perovskite-structured SrTiO3, (111) film coherently strained to SrRuO3, space group Cc; r²SCAN+rVV10 (remark: not checked against measurements); average Sr bond length: 2.745 angstrom; minimum first-shell bond length R_min of Sr: 2.648 angstrom; ECN of Sr: 11.6; largest Sr displacement magnitude u_max from ideal positions: 0.05 angstrom; average Ti bond length: 1.951 angstrom; minimum first-shell bond length R_min of Ti: 1.915 angstrom
wurtzite AlN doped with 16.7% In on the cation sites, (0001) film, biaxial strain ε = +2%, one Al40In8N48 quasirandom cell, no domain walls; LDA (remark: not checked against measurements); stiffness coefficient C11: 326 GPa; stiffness coefficient C12: 111 GPa; stiffness coefficient C13: 106 GPa; stiffness coefficient C33: 302 GPa; stiffness coefficient C44: 105 GPa
full-Heusler SnPd2Y, at the r2SCAN equilibrium geometry; r²SCAN with spin–orbit coupling (remark: the lattice has imaginary phonons at 295 K in one or more functionals); areal ballistic conductance for transport normal to the (001) plane: 0.501 ×10¹⁵ S/m²; areal ballistic conductance for transport normal to the (110) plane: 0.524 ×10¹⁵ S/m²; areal ballistic conductance for transport normal to the (111) plane: 0.535 ×10¹⁵ S/m²
zinc-blende GaSb (F-43m), Ru on Ga's site; DD-RSH-CAM (remark: an unsure finite-size correction; a charge may not be stable; not converged with the cell's size); ZPL for capture of a valence-band hole (initial charge state -1): 0.78 eV; reorganization energy for hole capture by the q = -1 defect: 0.31 eV; mean phonon energy ħω for hole capture at q = -1: 15 meV; lower bound on the Huang–Rhys factor S for hole capture in charge state -1: 20.8; classical energy barrier for hole capture by multiphonon emission at charge -1: 0.17 eV; photoluminescence peak energy for radiative recombination of a valence-band hole with the defect in charge state -1: 0.46 eV